First-principles data

Formula  System  Method  Remark  ΔE_TS (vs. separated reactants) [eV]  ΔE‡ (from the adsorbed state) [eV]  Shift of the transition-state energy by the inhibitor, inhibited less uninhibited surface, each at its best site [eV]
amorphous SiO2 with 4.1 OH per nm²  reaction O-H* + HfCp2Me2 → O-Hf(C5H5)2Me* + CH4 (HfCp2Me2 = bis(cyclopentadienyl)dimethylhafnium) at a full inhibitor layer of acetic acid (bound by AcOH + OH* → C2H3O2* + H2O; 3.4 per nm²), 1.45 nm² cell  optB88-vdW//r2SCAN+rVV10  not checked against measurements; one patch of a glass that a learned potential made; the slab has a lower form  0.63  1.65  1.68